Calculated properties

Rh Σ13(134) CSL boundary; PET-MAD (a learned potential); grain boundary excess energy 1.42 J m⁻²; grain boundary expansion 0.323 Å
Σ7 (123) coincidence site lattice (CSL) boundary of iridium; PET-MAD (a learned potential); grain boundary excess energy 1.42 J m⁻²; grain boundary expansion 0.294 Å
Σ5(310) tilt GB of Co; PET-MAD (a learned potential); grain boundary excess energy 1.45 J m⁻²; grain boundary expansion 0.220 Å
Ru (20-23) grain boundary (structure 2); LDA (VASP, on a learned potential's structure); grain boundary excess energy 2.17 J m⁻²
Σ3 (112) twin boundary in molybdenum; r2SCAN (our DFT code, relaxing); grain boundary excess energy 0.72 J m⁻²; grain boundary expansion 0.0223 Å; specific resistance γ<sub>R</sub> 0.5684 fΩ m²
Σ5(100) twist grain boundary in copper; r2SCAN (VASP, on a learned potential's structure, coarse mesh); grain boundary excess energy 0.908 J m⁻²